{"compound": "Al2Cu4Mg3", "space_group": "C2/m", "method": "r2SCAN", "average volume of magnesium atoms by Bader partitioning [Å³]": 6.2, "average volume of copper atoms by Bader partitioning [Å³]": 21.4, "average volume of aluminum atoms by Bader partitioning [Å³]": 15.2}
{"compound": "FeCr2V3(PO4)6", "space_group": "P1", "method": "r²SCAN+U", "m*_DOS (electrons) [m0]": 8.7, "effective density of states for electrons at room temperature [cm^-3]": 6.4e+20, "CB1–CB2 separation within the CBM spin channel [eV]": 0.01, "energy separation to the opposite-spin conduction band minimum [eV]": 0.00, "m_h* [m0]": 20, "m*_DOS,h [m0]": 9.3}
{"compound": "FeRhF", "space_group": "P2/m", "method": "r2SCAN", "electron occupation of the 3d subshell per iron atom": 6.3, "barycentre of the filled part of the Fe 3d band referenced to the Fermi energy [eV]": -3.61, "electron occupation of the 4d subshell per rhodium atom": 8.3, "barycentre of the filled part of the Rh 4d band referenced to the Fermi energy [eV]": -2.44, "electron occupation of the 2p subshell per fluorine atom": 5.7, "barycentre of the filled part of the F 2p band referenced to the Fermi energy [eV]": -6.28}
{"compound": "InAg2PtSc4", "space_group": "R-3m", "method": "r2SCAN", "B_0 [GPa]": 96}
{"compound": "RbBaSiO4H", "space_group": "P21", "method": "r2SCAN", "splitting of the top two valence bands [eV]": 0.00}
{"compound": "C6H9N3O5S", "space_group": "Cc", "method": "r²SCAN+rVV10", "ratio of bulk to shear moduli (K/G)": 4.06, "speed of sound (longitudinal) [km/s]": 4.11, "speed of sound (transverse waves) [km/s]": 1.77, "average elastic wave velocity v_m [km/s]": 2.00, "Debye temperature (Θ_D) [K]": 280, "κ_min [W m⁻¹ K⁻¹]": 0.94}
{"compound": "Co4TiZr", "space_group": "F-43m", "method": "r2SCAN", "absorption cross section per particle volume (C_abs/V) for a small sphere immersed in water, 400 to 700 nm [μm²/μm³]": 11, "absorption cross section per particle volume (C_abs/V) for a small sphere immersed in water, 700 to 1350 nm [μm²/μm³]": 3.6}
{"compound": "Mn3SeS3", "space_group": "I-43m", "method": "r2SCAN", "magnetic moment per atom [Bohr magnetons per atom]": 1.86}